Computed values

formula; system; method; remark; result
isolated slab with 6 metal-atom layers built from bulk ferroelectric Pca21 Hf₀.₅Zr₀.₅O₂ in the (010) orientation; polar axis c, Hf and Zr in alternate planes, with 3 H2O taken up on each face per 27 Å² cell; r2SCAN+rVV10; not checked against measurements; "ECN of cation layer 1 from each surface, averaged over the two sides 6.8; ECN of cation layer 2 from each surface, averaged over the two sides 6.8; ECN of cation layer 3 from each surface, averaged over the two sides 6.8"
a free-standing (110) film of 16 cation layers cut from monoclinic (P21/c) ZrO2; bare; r2SCAN+rVV10; not checked against measurements; "ECN of cation layer 1 from each surface, averaged over the two sides 5.3; ECN of cation layer 2 from each surface, averaged over the two sides 6.5; ECN of cation layer 3 from each surface, averaged over the two sides 6.7; ECN of cation layer 4 from each surface, averaged over the two sides 6.7; ECN of cation layer 5 from each surface, averaged over the two sides 6.7; ECN of cation layer 6 from each surface, averaged over the two sides 6.7"
isolated slab with 8 metal-atom layers built from bulk ferroelectric Pca21 HfO₂ in the (101) orientation; polar axis c, with 1 × (O added as a peroxide) on each face per 36 Å² cell; r2SCAN+rVV10; "not checked against measurements; it may have no barrier to the lower form; only metastable"; "layer-resolved ECoN, cation layer 1 from the positive (P+) polar surface 5.6; layer-resolved ECoN, cation layer 2 from the positive (P+) polar surface 6.5; layer-resolved ECoN, cation layer 3 from the positive (P+) polar surface 6.7; layer-resolved ECoN, cation layer 4 from the positive (P+) polar surface 6.6; layer-resolved ECoN, cation layer 5 from the positive (P+) polar surface 6.3; layer-resolved ECoN, cation layer 6 from the positive (P+) polar surface 6.7"